First-principles data

compound & case & functional & remark & segregation energy at the most stable site, relative to a substitutional site in bulk NiAl (negative = favorable segregation) [eV] \\
\hline
Σ3 (112)[1-10] symmetric tilt CSL boundary in CsCl-type NiAl with Ni substituted by Ta & area per solute atom of 0.80 nm² & r2SCAN & not checked against measurements & -0.95 \\